DFT results

We ran LAK on Sr2BiSbO6 (C2/m) and found that its E_form is -2.3 eV per atom.
We ran HSE on C8 Nb1 Si2 Ti4 W1 (Pm, #6) and found that its E_form is -0.1 eV per atom.
When Al1 Pb1 Pt6 (P4/mmm, #123) is calculated with r²SCAN, the E_form is -0.4 eV per atom.
When Al6 Cu1 Ni1 Ru2 (Amm2, #38) is calculated with PET-OMat-S (machine-learned potential), the E_form is -0.5 eV per atom.
We ran DFT-LDA on Re2GaC (P63/mmc) (remark: doubtful: it includes the strain energy of another functional's geometry) and found that its E_form is 0.3 eV per atom.
We ran r²SCAN on Ge2 Ni2 Np1 (I4/mmm, #139) and found that its E_form is -0.5 eV per atom.
When As2 Bi1 In1 (R3m, #160) is calculated with HSE (remark: doubtful: it includes the strain energy of another functional's geometry), the E_form is 0.1 eV per atom.
We ran GGA-PBEsol on Ag1 Lu1 S1 Se2 Sr1 (Cmcm, #63) and found that its E_form is -1.5 eV per atom.
When Ag2 Be1 Se3 Si1 Te1 (P1, #1) is calculated with PET-MAD-S 1.6 (machine-learned potential), the E_form is -0.4 eV per atom.
We ran r2SCAN+rVV10 on Cu1 Se4 V2 (C2/m, #12) (remark: doubtful: it includes the strain energy of another functional's geometry) and found that its E_form is -0.7 eV per atom.
We ran SevenNet-0 (machine-learned potential) on FeCoB2 (Amm2) and found that its E_form is -0.4 eV per atom.
When In3 Ir1 Sc1 Sn2 Y2 (Amm2, #38) is calculated with vdW-DF (remark: doubtful: it includes the strain energy of another functional's geometry), the E_form is -0.5 eV per atom.
We ran PET-OMat-S (machine-learned potential) on Al3 Rh4 Sc1 (Pmmm, #47) and found that its E_form is -1.1 eV per atom.
We ran vdW-DF2 on Cs1 I6 Rb1 Sn1 (P4/nmm, #129) and found that its E_form is -1.2 eV per atom.
When Ti2HfIr2CoAl2 (P-4m2) is calculated with GGA-PBEsol, the E_form is -0.7 eV per atom.
When C6H9BF3NO (P21/c, #14) is calculated with rVV10, the E_form is -0.8 eV per atom.
We ran HSE on S6 Ta1 Ti2 (C2/m, #12) (remark: doubtful: it includes the strain energy of another functional's geometry) and found that its E_form is -1.4 eV per atom.
When Al1 In1 Ta1 Zr1 (P4mm, #99) is calculated with GGA-PBEsol, the E_form is -0.2 eV per atom.
When F5 Fr1 K1 Mn1 (Pmmm, #47) is calculated with r2SCAN+rVV10, the E_form is -3.0 eV per atom.
When Bi2 Te3 (Fmm2, #42) is calculated with DFT-LDA (remark: doubtful: it includes the strain energy of another functional's geometry), the E_form is -0.2 eV per atom. Experimentally, Bi2 Te3 (R-3m) has a formation enthalpy of -77.4 kJ/mol (298 K).
We ran r²SCAN on In3GaAl2Sb6 (Cm) (Cm order with 67% unlike pairs) and found that its E_form is -0.2 eV per atom.
When Al5 Co2 Ni1 Rh1 Ru1 (Amm2, #38) is calculated with GGA-PBEsol, the E_form is -0.7 eV per atom.
We ran GGA-PBEsol on Al1 Ga1 P1 Ta6 (P-6, #174) and found that its E_form is -0.4 eV per atom.
We ran optB88-vdW on HfInS2 (R-3m) and found that its E_form is -1.4 eV per atom.